First-principles data

- Rb2TlBiF6 [Fm-3m]: r2SCAN+rVV10 density 5.18 g/cm³, cohesive energy 3.74 eV/atom